Simulation summary

[HSE03] C54 TiGe₂ in Fddd, #70, under biaxial strain of +1% in the (001) plane: calculated energy band gap = 0.0 eV [expt.: unstrained TiGe2 (Fddd): band gap 0 eV (metallic, no gap)]
[DFT-HSE06] Sr₂CAs₂BrI in Cm, #8: calculated energy band gap = 1.7 eV
[DFT-HSE06] Ag₂Ni₃In in R3̄m, #166, cell parameters taken from Mg₂Ni₃In: calculated energy band gap = 0.0 eV
[DFT (LDA)] ordered MgS₀.₂Se₀.₈ in I4/mmm, #139, under biaxial strain of +0.75% in the (001) plane: calculated energy band gap = 1.7 eV
[EV93] Al₂BP₃ in P3m1, #156, +3% [0001] uniaxial strain: calculated energy band gap = 1.3 eV
[GW (G₀W₀@r2SCAN)] K₂HfCl₂I₄ in C2/m, #12, +2.4% [001] uniaxial strain: calculated energy band gap = 4.4 eV
[DFT-HSE06] Cu2CdVS2Se2 in Fmm2 (remark: doubtful): calculated energy band gap = 0.6 eV
[MVS] ordered ZrS₁.₂₅Se₀.₇₅ in Cm, #8: calculated energy band gap = 0.5 eV
[DFT-HSE06] Sc₃As₂S in Immm, #71, under biaxial strain of -3% in the (100) plane: calculated energy band gap = 0.0 eV
[PBEsol+SOC] LiLu₂O₃H in Immm, #71, cell parameters taken from LiLa₂O₃H: calculated energy band gap = 1.5 eV
[DFT-HSE06] LuTaO₄ in I4₁/a, #88: calculated energy band gap = 6.0 eV
[HISS] Cu₂ZnSnS₄ in I4̄2m, #121: calculated energy band gap = 1.7 eV
[DFT-HSE06] WAlO4 in Cmmm: calculated energy band gap = 0.0 eV
[r2SCAN-L] CaAgCuSi2 in I-4m2, at 4.5 GPa: calculated energy band gap = 0.0 eV
[DFT-r2SCAN] ordered Ba₀.₅Sr₀.₅AgZn in P3̄m1, #164: calculated energy band gap = 0.0 eV
[DFT (LDA)] In3Ga2P4As in Imm2, -0.5% biaxial strain in the (001) plane: calculated energy band gap = 0.3 eV
[DFT-HSE06] L12 Fe₃Pt in Pm3̄m, #221, under biaxial strain of -3% in the (111) plane: calculated energy band gap = 0.0 eV
[DFT-r2SCAN] Cd₂Sn₃O₈ in C2/m, #12, P = 6 GPa: calculated energy band gap = 2.1 eV
[DFT-HSE06] TiRu₂RhAl₂ in Cmmm, #65, +2.4% uniaxial deformation along [010], cell otherwise fixed: calculated energy band gap = 0.0 eV
[AM05] LuPd₄In in F4̄3m, #216: calculated energy band gap = 0.0 eV
[DD-RSH-CAM] ordered Ga₀.₈₇₅Al₀.₁₂₅S in P3m1, #156, -1% [112̄0] uniaxial strain: calculated energy band gap = 2.5 eV
[HISS] Pd in Fm3̄m, #225, under biaxial strain of -1.5% in the (111) plane: calculated energy band gap = 0.0 eV [expt.: unstrained Pd (Fm-3m): band gap 0 eV (a metal, no gap)]
[DFT-HSE06] CsRbMg2As2 in P4mm: calculated energy band gap = 1.8 eV
[DFT (LDA)] TaMo₄ in I4/m, #87, under biaxial strain of +2.4% in the (001) plane: calculated energy band gap = 0.0 eV
[DFT-HSE06] AlGaO2 in Cc: calculated energy band gap = 3.6 eV
[WC] ordered Ba₀.₅Sr₀.₅CuGa in P3̄m1, #164, cell parameters taken from BaSrPd₂Ga₂: calculated energy band gap = 0.0 eV
[HSEsol] TaMoW₂ in Fm3̄m, #225: calculated energy band gap = 0.0 eV
[DFT-HSE06] BaTiAs₂O₈ in P3̄, #147: calculated energy band gap = 4.7 eV
[HSE12+SOC] InCuSb in F4̄3m, #216: calculated energy band gap = 0.0 eV
[DFT-HSE06] Ti₅W in P1̄, #2: calculated energy band gap = 0.0 eV
[DFT-HSE06] VBiO5 in C2/c, +1.5% biaxial strain in the (001) plane: calculated energy band gap = 2.1 eV
[DFT-HSE06] Ca4PbTe5 in I4/mmm: calculated energy band gap = 1.7 eV